Computed values

formula  space group  system  functional  remark  result
one Sb atom on free-standing graphene with a four-atom hole (one C and its three neighbours) whose 6 rim atoms each carry one H  -  -  rev-vdW-DF2 on r2SCAN+rVV10 geometries  not checked against measurements  penetration barrier through the sheet from the landing site 0.98 eV; energy barrier for passing through the monolayer from its lowest-energy site 1.26 eV
transition state of nitrogen in-diffusion at the (111) surface of rhodium  -  1.8 N/nm², most stable surface site ↔ most stable subsurface site within the top 2.15 Å  rev-vdW-DF2  -  lower frequency of the two N modes orthogonal to the reaction coordinate in a rigid host 713 cm^-1; vibrational wavenumber of N in the frozen host (upper of two modes normal to the path) 713 cm^-1
Σ5 (430)/(100)[001] asymmetric tilt grain boundary in CsCl-type RuAl  -  -  r2SCAN meta-GGA  may depend on the cell's size  distance from the centre of the largest interstitial void to the nearest atomic nucleus 2.13 angstrom
the gas-phase dissociation SnCl(OEt)⁻ → SnCl + OEt⁻  -  -  ωB97M-V//ωB97X-D3(BJ)  not checked against measurements  dissociation energy at 0 K 2.90 eV
monoclinic HfO2  P21/c  C on O's site next to F on O's site, charge 0, spin 1/2, on the O site with 4 Hf at a mean 2.20 Å and the O site with 3 Hf at a mean 2.08 Å, about C1 symmetry, nucleus: Hf with 5 O at 2.07 to 2.17 Å, 1 F at 2.21 Å and 1 C at 2.23 Å, 2.23 Å from the atom with the most spin  r2SCAN on HSE06 geometries  this charge is never the stable one  local spin population from Voronoi analysis 0.063 electrons
CO2 adsorbed on Ru(10-15) precovered with 8.9 O per nm²  -  1.35 nm² cell  rev-vdW-DF2  the search may have missed a lower arrangement of the layer  largest O-C bond length inside the adsorbate 1.18 angstrom
brookite TiO2 with 5 Zr for Ti in 8 formula units  -  one quasi-random cell, stress-free, space group P1  HSE06 on r2SCAN+rVV10 geometries  not checked against measurements; the brookite cell's phonons weren't tested  calculated bandgap 4.53 eV
N-doped amorphous In-Zn-O (one N_O, In:Zn = 1:3)  -  at an O site with original Zn–O bonds of 1.99 and 2.02 Å and In–O bonds of 2.13 and 2.30 Å  HSE06 (relaxed in HSE06)  a learned potential made the glass; not checked against measurements, and a related check on crystals missed; one site in one model  trap depth E_c − E_t (0/+) 1.15 eV; trap depth E_c − E_t (−/0) 1.19 eV; trap level E_t − E_v (−/+) 1.01 eV; trap level E_t − E_v (0/+) 1.03 eV; trap level E_t − E_v (−/0) 1.00 eV
amorphous Ta2O5 with 4.7 OH per nm²  -  reaction O-H* + MoOCl4 → O-MoCl4(OH)*, 1.27 nm² cell  ωB97M-V//r2SCAN+rVV10  r2SCAN+rVV10 missed its lab check on barriers; one patch of a glass that a learned potential made; the slab has a lower form  transition-state energy referenced to the reactants at infinite separation -0.57 eV
cubic HfC  Fm3̄m  neutral C-site vacancy  PBEsol on r2SCAN geometries  not checked against measurements  formation energy referenced to diamond 1.22 eV
low-density a-InGaZnO₄ (ρ = 5.53 g/cm³)  -  In atom (neighbours O at 2.05, 2.13, 2.16, 2.17 and 2.31 Å; nearest metal Ga at 3.10 Å; 2.26 Å from the defect) at an O vacancy (charge +2; the missing O was bonded to 2 In and 2 Ga; nearest metals In at 2.3 Å, Ga at 2.5 Å, In at 2.6 Å, Ga at 3.0 Å and Ga at 3.3 Å)  HSE06 on r2SCAN geometries  such values missed their lab check, which had only other elements; a learned potential made the glass  QCC C_Q for In-115 285 MHz; EFG tensor asymmetry 0.32
an isolated pair of neutral Tc and Tl atoms  -  lowest electronic state found, spin-unrestricted  scalar-relativistic Hartree-Fock  unlike r2SCAN's  net number of unpaired electrons at 0.4 Å 4; net number of unpaired electrons at 0.5 Å 0.00; net number of unpaired electrons at 0.8 Å 2; net number of unpaired electrons at 0.9 Å 2; net number of unpaired electrons at 1 Å 2; net number of unpaired electrons at 1.2 Å 2
bare Si(100) slab with p(2×2) dimer buckling  -  Si atom (in SiH3; bonded to 3 H, and to Si of the surface) of reacted SiH3(NMe2) (split into SiH3 (on Si) and C2H6N (on Si)), areal coverage of 0.85 per square nanometer  HSE06 ΔSCF on r2SCAN+rVV10 geometries  its lab check passed, but had no case like this; other products may be lower  Si 2p3/2 core ionization energy (relative to the vacuum level of the surface with no adsorbate, calibrated using one experimental peak) 104.98 eV; XPS chemical shift of Si 2p3/2 from the substrate component 0.68 eV
amorphous Ga2O3  -  O atom (bonded to 3 Ga; to 4 Ga without the defect; 2.93 Å from the defect) at an O vacancy (charge +2; the missing O was bonded to 3 Ga; nearest metals Ga at 2.4 Å, Ga at 2.4 Å, Ga at 3.0 Å, Ga at 3.2 Å and Ga at 3.5 Å)  HSE06 on r2SCAN geometries  such values missed their lab check; a learned potential made the glass; includes a lasting rearrangement of the glass  ¹⁷O QCC (C_Q) -3.74 MHz
electron-induced heterolysis Mo(OH)₃ → Mo(OH)₂⁺ + OH⁻ in the gas phase  -  -  r2SCAN-D4//ωB97X-D3(BJ)  not checked against measurements  0 K thermochemical threshold energy 9.80 eV
AlClF* dissociation to AlF* + Cl* on the (110) face of the γ phase of TiAl, Al-terminated  -  -  optB88-vdW//rev-vdW-DF2  this method puts whole depositions too far uphill  reaction energy with each species adsorbed separately 0.41 eV
*RhCl₂ → *RhCl + *Cl on the Al/Rh-terminated RhAl(110) facet  -  -  harmonic transition-state theory on RPBE//rev-vdW-DF2  -  log₁₀ of the forward rate constant k_f (s⁻¹) at 200 °C 9.6; log₁₀ of the forward rate constant k_f (s⁻¹) at 300 °C 10.2; log₁₀ of the forward rate constant k_f (s⁻¹) at 400 °C 10.6; log10 k_b (s⁻¹ per site, unit coverages) at 300 °C 11.4
H at the Σ3(110) twist GB in bcc Mo  -  interstitial solute, areal density 4.75 nm⁻²  PBEsol + Landauer transport  the same calculation in r2SCAN missed its lab check on pure metals' clean boundaries; may not be converged  increase in resistance-area product over the clean boundary 0.084 fΩ m²; ASR (area-specific resistance) 0.825 fΩ m²; mean electron reflection probability 49.7 %; area-normalised Landauer conductance, G/A 0.6023 ×10¹⁵ S/m²
tetragonal P42/nmc Hf₀.₅Zr₀.₅O₂ with Ga substituting 12.5% of the cation sites and charge-compensating vacancies on 3.12% of the O sites  -  film constrained in plane to the (001) net of the polar phase, biaxially strained by 0%, own lowest-energy orientation, alloy modeled by one Hf₁₄Zr₁₄Ga₄O₆₂ SQS  DFT-LDA  not checked against measurements; the tetragonal cell is distorted, and is tetragonal only on average  mean high-frequency relative permittivity 5.18
tetragonal P42/nmc Hf₀.₅Zr₀.₅O₂ with Y substituting 6.25% of the cation sites and charge-compensating vacancies on 1.56% of the O sites  -  film constrained in plane to the (001) net of the polar phase, biaxially strained by +3%, own lowest-energy orientation, alloy modeled by one Hf₁₅Zr₁₅Y₂O₆₃ SQS  r2SCAN+rVV10  this method missed its lab check; the tetragonal cell is distorted, and is tetragonal only on average  energy difference from the polar Pca2_1 film, E − E_film(Pca2_1) 0.7 meV per formula unit
gas-phase dissociative ionization e⁻ + Ga(O)Me → GaMe + O⁺ + 2 e⁻  -  -  CCSD(T)//ωB97X-D3(BJ)  not checked against measurements  0 K thermochemical threshold energy 17.95 eV
gas-phase dissociation Cu(acac) → Cu + acac  -  acac: acetylacetonato  r2SCAN-D4//ωB97X-D3(BJ)  not checked against measurements  bond dissociation energy at 0 K 3.47 eV
H-covered (112̄0) face of 4H-SiC  -  neutral N atom on C's site, surface supercell of 1.07 nm²  r2SCAN+rVV10  this method missed its lab check; includes a rearrangement of the surface; may include the trapping of the dopant's carrier  segregation energy from the fifth atomic layer to the second atomic layer (negative if favourable) 0.02 eV
Cl on O's site in amorphous In-Ga-Zn oxide (In:Ga:Zn = 5:1:6)  -  at an O site originally bonded to Ga at 1.84 Å, In at 2.06 Å, In at 2.16 Å  HSE06 hybrid DFT  a learned potential made the glass; not checked against measurements; one site in one model; the ion has left its site, so it's more like an interstitial near a neutral vacancy  trap depth E_c − E_t (−/+) -0.60 eV
gaseous W(CO)4(SMe2)  -  name: tetracarbonyl(dimethyl sulfide)tungsten  ωB97M-V//ωB97X-D3(BJ)  -  C(2p) character of the attached electron's orbital at the anion's equilibrium geometry 41 %; W(5d) character of the attached electron's orbital at the anion's equilibrium geometry 24 %; O(2p) character of the attached electron's orbital at the anion's equilibrium geometry 16 %; C(2s) character of the attached electron's orbital at the anion's equilibrium geometry 4 %; proportion of the added electron's orbital lying outside the occupied shells of the free atoms at the optimized anion geometry 10 %; rms radius of the added electron's orbital at the anion equilibrium geometry 2.2 angstrom
an O vacancy with 2 N in place of 2 O beside it near the interface of amorphous Al2O3 on amorphous InGaZn4O7  -  0.1 Å into the amorphous Al2O3 from interface 1  HSE06 hybrid DFT  one site in one model; the defect moves or rebonds away from this site; includes a wider rearrangement of the stack; this method missed its lab check  thermodynamic transition level ε(+4/+3) relative to the valence band maximum of amorphous InGaZn₄O₇ 1.41 eV; thermodynamic transition level ε(+3/0) relative to the valence band maximum of amorphous InGaZn₄O₇ 1.93 eV
α-quartz SiO₂  P3₂21  Cu replacing Si, spin magnetic moments of 2 and 1 μB in charge states -1 and -2, respectively  HSE06 hybrid DFT  such values missed their lab check  FWHM at 0 K of the luminescence from electron capture by a centre of charge -1 0.60 eV; emission bandwidth at 0 K for hole capture by a center of charge -2 0.59 eV
cubic Fe  Im3̄m  tensile axis ∥ [111], all other σ_ij = 0  RPBE  functionals differ widely for this metal  true stress at 15% tensile strain 19.4 GPa; true stress at 17.5% tensile strain 21.3 GPa; true stress at 20% tensile strain 22.7 GPa; true stress at 22.5% tensile strain 23.7 GPa
reaction 3 AlH3(N(CH3)3)(g) + Ni(CO)4(g) → NiAl3(s) + 3 N(CH3)3(g) + 4 CO(g) + 9/2 H2(g)  -  -  r2SCAN+rVV10//rev-vdW-DF2  this method missed its lab check, putting depositions too far uphill  ΔE_elec of reaction 1.44 eV; free energy change of the reaction at 200 °C, 1 bar of each gas -3.38 eV; free energy change of the reaction at 300 °C, 1 bar of each gas -4.31 eV; free energy change of the reaction at 400 °C, 1 bar of each gas -5.24 eV
In_ad on free-standing ML 2H-MoS₂  -  -  dielectric-dependent range-separated hybrid r2SCAN  -  ground-state charge for electron chemical potential at midgap 1 e; q_max (stable charge states) 1 e; lowest accessible stable charge state q 0.00 e
perovskite-phase SrTiO₃ with Ba occupying 4 of the Sr sites in 8 formula units  -  one quasi-random cell, (001) film clamped to the lattice of SrMoO3, space group Cc, pseudocubic axes a ≤ b, single domain at 0 K and fixed strain  DFT-LDA  the same calculation in r2SCAN+rVV10 missed its lab check; a very soft mode makes the permittivity uncertain normal to the film; functionals disagree over twofold along one direction; for one orientation of the dopants; the cell is polar, so this may be a frozen ferroelectric's response; omits the quantum motion that keeps real SrTiO3 non-polar  smallest principal component of the static permittivity tensor 84.7; second-largest principal static dielectric constant 151; static dielectric constant ε_s (largest principal component) 590
gaseous BMe2  -  name: dimethylboron  PBE0-D3(BJ)//ωB97X-D3(BJ)  not checked against measurements  vertical ionization potential 7.35 eV; AEA -0.11 eV; VDE (anion) 0.13 eV